Q: What does r2SCAN give for tetragonal La$_{2}$Mn$_{3}$FeSi$_{4}$ (P$\bar{4}$m2, #115)?
A: The electrons per atom (filled shells, La 5d) is 2.4, the band centre from the Fermi level (filled shells, La 5d) is -2.79 eV, the electrons per atom (filled shells, La 4f) is 0.2, the band centre from the Fermi level (filled shells, La 4f) is -1.98 eV, the electrons per atom (filled shells, Mn 3d) is 5.6 and the band centre from the Fermi level (filled shells, Mn 3d) is -3.27 eV.

Q: What does r2SCAN give for monoclinic TcAl$_{4}$ (Cm, #8)?
A: The plasma frequency is 2.07 eV, the rms Fermi velocity is 2.54 ×10⁵ m/s, the resistivity times mean free path is 33.2 ×10⁻¹⁶ Ω m², the lowest plasma frequency is 1.66 eV, the highest plasma frequency is 2.56 eV and the resistivity times mean free path along best axis is 26.0 ×10⁻¹⁶ Ω m².